Calculated properties

Au2SnCuIn2 [C2, #5] / PBEsol / density of states within about 0.2 eV of the Fermi level: 0.360 states/eV per atom / Drude plasma energy (mean over directions): 6.451 eV / resistivity times mean free path, ρλ (mean over directions): 11.39 10⁻¹⁶ Ω m²
diniobium carbide [P-3m1, #164], +0.8% biaxial strain in the (10-10) plane / LAK / density of states within about 0.2 eV of the Fermi level: 0.286 states/eV per atom / mean Fermi velocity: 3.723 10⁵ m/s / energy relative to the unstrained cell: 2.065 meV/atom / mean in-plane stress, positive in tension: 3.158 GPa
SrZn2PtGe [I4mm, #107] / SG4 / density of states within about 0.2 eV of the Fermi level: 0.393 states/eV per atom
CaYSbS [R3m, #160] / LDA+SOC / density of states within about 0.2 eV of the Fermi level: 0.117 states/eV per atom
MgHg3RhNi [C2/m, #12], at 12 GPa / HSE06 / density of states within about 0.2 eV of the Fermi level: 0.322 states/eV per atom
MgGa3 [I4/mmm] / LDA / density of states within about 0.2 eV of the Fermi level: 0.342 states/eV per atom / mean Fermi velocity: 12.86 10⁵ m/s
Ta5W [P4/mmm] / MS-PBEl / density of states within about 0.2 eV of the Fermi level: 1.085 states/eV per atom
WTi4C5 [P-6m2, #187] / PBEsol / density of states within about 0.2 eV of the Fermi level: 0.442 states/eV per atom
Hf2PtAl3 [Cmmm] / r²SCAN+SOC / density of states within about 0.2 eV of the Fermi level: 0.464 states/eV per atom
Sc2Sn [P63/mmc] / HSE12+SOC / density of states within about 0.2 eV of the Fermi level: 0.965 states/eV per atom
RhRuAl2 [Fm-3m, #225], on the lattice of RhCoAl2 / PBEsol / density of states within about 0.2 eV of the Fermi level: 0.267 states/eV per atom / mean Fermi velocity: 8.462 10⁵ m/s
Zr4RhGe [I422, #97] / HSE06 / density of states within about 0.2 eV of the Fermi level: 0.698 states/eV per atom / shear modulus (Hill average): 32.96 GPa / Young's modulus (Hill average): 91.31 GPa / elastic constant C11: 197.4 GPa / elastic constant C12: 99.95 GPa / elastic constant C13: 110.9 GPa